At the transition-state theory on rev-vdW-DF2//r²SCAN+rVV10 level, tetrakis(dimethylamido)hafnium adsorbed on a full inhibitor layer of pinacolborane (bound by HBpin + H* → BC6H12O2* + H2; 3.3 per nm²) on amorphous HfO2 with 6.7×10¹⁴ OH/cm² (surface cell area 1.19 nm², p = 10 Pa) (remark: not checked against measurements; one patch of a glass that a learned potential made; with estimated vibrations) shows a log10 θ_eq of the intact molecule at 250 °C, neglecting reactions of -10.3.

At the transition-state theory on optB88-vdW//r²SCAN+rVV10 level, tricarbonyl(trimethylenemethane)ruthenium adsorbed on a full inhibitor layer of (dimethylamino)dimethyl(octyl)silane (bound by SiMe2(nOct)(NMe2) → SiC12H28N* + ½ H2; 1.3 per nm²), less one molecule per cell, on Cu(111) (clean surface) (surface cell area 1.48 nm², p = 10 Pa) (remark: not checked against measurements; with estimated vibrations) shows a log10 θ_eq of the intact molecule at 250 °C, neglecting reactions of -7.0.

At the transition-state theory on r²SCAN+rVV10 level, Mo(CO)6 adsorbed on a full inhibitor layer of pivalic acid (bound by tBuCOOH → C5H9O2* + ½ H2; 3.9 per nm²), less one molecule per cell, on bare TiN(100) surface (surface cell area 1.78 nm², p = 10 Pa) (remark: not checked against measurements; its electronic state is in doubt; with estimated vibrations) shows a log10 θ_eq of the intact molecule at 250 °C, neglecting reactions of -9.3.

According to transition-state theory on r²SCAN+rVV10, dicarbonyl(cyclopentadienyl)cobalt adsorbed on a full inhibitor layer of (dimethylamino)trimethylsilane (bound by SiMe3(NMe2) + H* → SiC3H9* + C2H7N; 2.8 per nm²), less one molecule per cell, on amorphous SiO2 with 4.1 OH per nm² (1.45 nm² cell, gas at 10 Pa) (remark: not checked against measurements; one patch of a glass that a learned potential made; the slab has a lower form; with estimated vibrations) has a log10 θ_eq of the intact molecule at 250 °C, neglecting reactions of -7.9.

At the transition-state theory on rev-vdW-DF2//r²SCAN+rVV10 level, MoCl5 adsorbed on a full inhibitor layer of 1-octanethiol (bound by OctSH → C8H17S* + ½ H2; 6.1 per nm²) on bare W(110) (1.48 nm² cell, gas at 10 Pa) (remark: not checked against measurements; the adsorbed precursor is ionized, so this holds only at about one per cell; with estimated vibrations) shows a log10 θ_eq of the intact molecule at 400 °C, neglecting reactions of -8.0.

At the transition-state theory on r²SCAN+rVV10 level, tricarbonyl(trimethylenemethane)ruthenium adsorbed on a full inhibitor layer of (3-aminopropyl)triethoxysilane (bound by APTES → SiC9H22NO3* + ½ H2; 1.3 per nm²) on Ru(0001) (clean surface) (surface cell area 1.57 nm², p = 10 Pa) (remark: not checked against measurements; it binds more strongly between the inhibitors; with estimated vibrations) shows a log10 θ_eq of the intact molecule at 250 °C, neglecting reactions of -8.6.